crystal & case & method & remark & result \\
\hline
the reaction N2H4* → 2 NH2* on Ru(10-15) precovered with 1.8 (EtCp) per nm² & 1.69 nm² cell & RPBE//rev-vdW-DF2 & - & activation barrier from the adsorbed reactant 0.13 eV; reverse activation barrier from the separately adsorbed products 2.79 eV \\
I loss from adsorbed CH$_3$CH$_2$I to give C$_2$H$_5$* and I* on Rh(111) after preadsorption of 1.9 C5H5 per nm² & 1.57 nm² cell & optB88-vdW//rev-vdW-DF2 & the same calculation in rev-vdW-DF2 missed its lab check on clean surfaces' barriers & activation barrier from the adsorbed reactant 0.37 eV; reverse activation barrier from the separately adsorbed products 1.72 eV \\
the reaction Ir(Me-amd)(CO)2* → Ir(CO)2* + Me-amd* on Ir(111) precovered with 5.6 CO per nm² & 1.61 nm² cell, Me-amd: N,N'-dimethylacetamidinate & optB88-vdW//rev-vdW-DF2 & the same calculation in rev-vdW-DF2 missed its lab check on clean surfaces' barriers; a lower path may have been missed; DFT didn't follow the whole path & activation barrier from the adsorbed reactant 0.84 eV; energy of the transition state relative to the gas-phase reactant -1.69 eV \\
decomposition of adsorbed CH$_3$OH to adsorbed CH$_3$ and adsorbed OH on Mo(321) with 10.8 preadsorbed F atoms per nm² & 1.11 nm² cell & optB88-vdW//rev-vdW-DF2 & the same calculation in rev-vdW-DF2 missed its lab check on clean surfaces' barriers; a structure isn't fully relaxed & activation barrier from the adsorbed reactant 1.10 eV; reverse activation barrier from the separately adsorbed products 1.97 eV; energy of the transition state relative to the gas-phase reactant 0.39 eV; energy of the transition state less that on the clean surface, both relative to the gas 0.71 eV \\